[rev-vdW-DF2] CF2CO* → CFCO* + F* on Ru(0001) (remark: this method missed its lab check): ETS − EIS, with the adsorbed reactant as initial state = 0.37 eV, saddle-point energy with respect to the gaseous reactant = -2.91 eV
[RPBE//rev-vdW-DF2] CH3CH* → CH2CH* + H* on Ni(111): ETS − EIS, with the adsorbed reactant as initial state = 0.74 eV
[r²SCAN+rVV10//rev-vdW-DF2] formation of MoO2(NH)* and HBr* from MoO2(HBr)(NH)* on the Mo/N-terminated (001) facet of β-phase Mo2N (remark: the same calculation in rev-vdW-DF2 missed its lab check; only an estimate, as no saddle converged): ETS − EIS, with the adsorbed reactant as initial state = 0.58 eV
[rev-vdW-DF2] the reaction SiBr3N(CH3)2* → N(CH3)2* + SiBr3* on Si-terminated C54-TiSi2(111) (remark: this method missed its lab check; a lower path, on which other bonds change too, may exist; only an estimate, as no saddle converged; further bonds break past the saddle): ETS − EIS, with the adsorbed reactant as initial state = 0.99 eV, saddle-point energy with respect to the gaseous reactant = 0.26 eV
[rev-vdW-DF2] CH3F* → CH3* + F* on Mo(110) (remark: this method missed its lab check): ETS − EIS, with the adsorbed reactant as initial state = 0.70 eV, saddle-point energy with respect to the gaseous reactant = 0.36 eV
[rev-vdW-DF2] SiIN(C(CH3)(NCH(CH3)2))(CH(CH3)2)* → SiN(C(CH3)(NCH(CH3)2))(CH(CH3)2)* + I* on the Ni/Si-terminated NiSi(111) surface (remark: this method missed its lab check; the surface itself rearranges; the saddle has no imaginary mode on a rigid slab): ETS − EIS, with the adsorbed reactant as initial state = 0.10 eV
[RPBE//rev-vdW-DF2] the reaction Ti(N(CH3)2)* → Ti(CH3NCH2)* + H* on Si-terminated TiSi(210) (axes b < c < a) (remark: the barrier may be too low, as DFT didn't follow the whole path): ETS − EIS, with the adsorbed reactant as initial state = 0.89 eV
[RPBE//rev-vdW-DF2] elementary step AlI* → Al* + I* on Al/Ni-terminated NiAl(110): ETS − EIS, with the adsorbed reactant as initial state = 0.96 eV, saddle-point energy with respect to the gaseous reactant = -1.09 eV
[r²SCAN+rVV10//rev-vdW-DF2] CCH2CHC* → CCHCHC* + H* on Rh(211) (remark: the same calculation in rev-vdW-DF2 missed its lab check; the slab's lower magnetic state isn't used): ETS − EIS, with the adsorbed reactant as initial state = 0.62 eV
[optB88-vdW//rev-vdW-DF2] the reaction IrO(CH2CHCHCH2)* → Ir(CH2CHCHCH2)* + O* on Ir(111) (remark: the same calculation in rev-vdW-DF2 missed its lab check): ETS − EIS, with the adsorbed reactant as initial state = 0.45 eV
[r²SCAN+rVV10//rev-vdW-DF2] loss of one N atom from adsorbed CH3N to the surface, forming CH3* and N*, on Al-terminated RuAl(100) (remark: the same calculation in rev-vdW-DF2 missed its lab check): ETS − EIS, with the adsorbed reactant as initial state = 1.89 eV
[RPBE//rev-vdW-DF2] reaction AlCpCl2* → AlCl2* + (Cp)* on Al-terminated θ-CuAl2(001): ETS − EIS, with the adsorbed reactant as initial state = 0.59 eV, saddle-point energy with respect to the gaseous reactant = -0.20 eV
[RPBE//rev-vdW-DF2] the reaction SiHF* → SiH* + F* on Ru/Si-terminated CsCl-type RuSi(110) (remark: the saddle has no imaginary mode on a rigid slab): ETS − EIS, with the adsorbed reactant as initial state = 0.79 eV
[optB88-vdW//rev-vdW-DF2] cyclo[CH(SiH)CHCHCHCH]* to cyclo[CH(Si)CHCHCHCH]* + H* over Ni-terminated δ-Ni2Si(100) (axes b < a < c) (remark: the same calculation in rev-vdW-DF2 missed its lab check): ETS − EIS, with the adsorbed reactant as initial state = 0.06 eV
[optB88-vdW//rev-vdW-DF2] the reaction Cu(CH3N(CH3)CH2C(CH3)O)* → Cu* + CH3N(CH3)CH2C(CH3)O* on Cu(111) (remark: the same calculation in rev-vdW-DF2 missed its lab check; DFT didn't follow the whole path): ETS − EIS, with the adsorbed reactant as initial state = 0.70 eV
[RPBE//rev-vdW-DF2] elementary step CHCHCH* → C2H2* + CH* on CoAl(110) with mixed Al/Co termination: ETS − EIS, with the adsorbed reactant as initial state = 0.26 eV
[optB88-vdW//rev-vdW-DF2] decomposition of chemisorbed or physisorbed CH3CCHCCH3 to surface-bound CH3CCHCCH2 and H on Al/Ir-terminated IrAl(110) (remark: the same calculation in rev-vdW-DF2 missed its lab check): ETS − EIS, with the adsorbed reactant as initial state = 1.22 eV
[r²SCAN+rVV10//rev-vdW-DF2] scission of surface-bound CCCCC into surface-bound CCCC and a carbon adatom on the Al/Sc termination of Al3Sc(111) (remark: the same calculation in rev-vdW-DF2 missed its lab check): ETS − EIS, with the adsorbed reactant as initial state = 1.50 eV
[RPBE//rev-vdW-DF2] formation of 2 hydrogen adatoms from adsorbed H2 on silicon-terminated tetragonal MoSi2(112): ETS − EIS, with the adsorbed reactant as initial state = 0.78 eV, saddle-point energy with respect to the gaseous reactant = 0.80 eV